DFT results

According to MS0, an YZrAs(100) slab (P4/nmm) (thickness t = 6.1 Å) has a density of states within about 0.2 eV of the Fermi level of 0.989 states/eV per atom.

At the HSE12s level, Sr2ZnNAs (P21/m) shows a theoretical smallest direct gap of 1.582 eV.